First-principles data

According to LDA on r2SCAN+rVV10 geometries, a slab model of the tetragonal HfO₂ (100) surface (P42/nmc, free-standing, 8 cation layers) (both surfaces with 1 × (2 F in place of one O) per 37 Å² cell each, indexed to a 3.6 Å × 3.6 Å × 5.2 Å cell) (remark: not checked against measurements; it may have no barrier to the lower form; only metastable) has a surface energy (mean of both faces, relative to the crystal and free HF and H2O at 0 K) of 0.5 J/m² and a magnitude of the difference between its faces' vacuum levels of 0.00 eV.